rev-vdW-DF2//r²SCAN+rVV10 gives tricarbonyl(cycloheptatriene)molybdenum adsorbed on a full inhibitor layer of (dimethylamino)trimethylsilane (bound by SiMe3(NMe2) + H* → SiC3H9* + C2H7N; 2.7 per nm²), less one molecule per cell, on amorphous Al2O3 with 7.2 OH/nm² (1.11 nm² supercell) (remark: not checked against measurements; one patch of a glass that a learned potential made; the slab has a lower form) a ΔE_ads for the molecularly adsorbed state (negative = stable) of -0.83 eV.